Computed values

SevenNet-0 (machine-learned potential) run on Mg3AuN (Pm-3m), Cl substituting for N, 1 in 8 finished: energy of substitution = 0.8 eV
DFT (LDA) run on W2C (P-31m), Sc substituting for W, 1 in 18 (remark: doubtful: it includes the strain energy of another functional's geometry) finished: energy of substitution = -1.6 eV
PBEsol+D3(BJ) run on Sn2SSe3 (P3m1), Al substituting for Sn (site 1 of 4), 1 in 12 (remark: doubtful: it includes the strain energy of another functional's geometry) finished: energy of substitution = -0.8 eV
DFT-PBEsol run on LiC₂HO₂ (P1̄, No. 2), substitutional N impurity at the C site (NC) (next to 1 H), 1 in 12 finished: energy of substitution = -0.6 eV
r2SCAN+SOC run on Hg₃SeTe₂ (Imm2, No. 44), substitutional Au impurity at the Hg site (AuHg) (next to 2 Se and 2 Te), 1 in 15 (remark: doubtful: it includes the strain energy of another functional's geometry) finished: energy of substitution = 0.9 eV
r2SCAN+rVV10+SOC run on Ba5CrN5 (C2/m), As substituting for N (site 1 of 3), 1 in 20 finished: energy of substitution = -0.2 eV
SCAN+rVV10 run on CaSc2Pt3 (P4/mmm), Sr substituting for Ca, 1 in 4 (remark: doubtful: it includes the strain energy of another functional's geometry) finished: energy of substitution = 0.6 eV
DFT-HSE06 run on Hf₃Ir₅B₂ (P4/mbm, No. 127), substitutional Co impurity at the Ir site (CoIr) (4-fold site), 1 in 20 finished: energy of substitution = 0.8 eV